Calculated properties

compound & space group & system & functional & remark & ω_harm [cm^-1] & ¹⁸O-labelled mode wavenumber in the harmonic approximation (label replacing the ¹⁶O of the defect) [cm^-1] \\
\hline
bixbyite In2O3 & Ia-3 & Mo on In's site next to interstitial O, charge +1, C1 symmetry, local vibrational mode: the 5th highest of 6, mostly of atoms other than the defect's O & r²SCAN & its lab check passed, but had no case like this; may lie within the host's longitudinal optical band & 654 & 651 \\